Simulation summary

r2SCAN ΔSCF on r2SCAN+rVV10 geometries predicts that an N atom (bonded to H and 2 C, and to Al of the surface; donating 2 H bonds to F) of intact adsorbed HNMe2 on F/AlN(0001) at θ = 0.75 F per surface Al (areal coverage of 1.00 per square nanometer) (remark: its lab check passed, but had no case like this; the slab has an unscreened polarization field; a bond of the surface opens) has a N 1s XPS shift due to final-state effects, measured from the substrate's own peak of 1.00 eV.